Calculated properties

DFT (PBEsol) gives ZrAsS (space group Immm) a Debye temperature derived from elastic moduli of 435.3 K. DFT (PBEsol) predicts that Al₅Pd₂Ba (space group Immm) has a Debye temperature derived from elastic moduli of 368.5 K. DFT (LDA) gives PtNiTi₂Ge₂ (space group P-4m2) a Debye temperature derived from elastic moduli of 396.3 K. PET-OMAD-S (machine-learned potential) gives InAlW₂O₈ (space group Pmmm) a Debye temperature derived from elastic moduli of 469.9 K.